Sc4AsTe3 (space group Cmmm), on the lattice of La4AsTe3 by DFT (LDA) -> DOS within ~0.2 eV of EF 0.818 states/eV per atom
Y2Fe4Si3Ge (space group Amm2), -1.2% biaxial strain in the (001) plane by SCAN -> DOS within ~0.2 eV of EF 0.888 states/eV per atom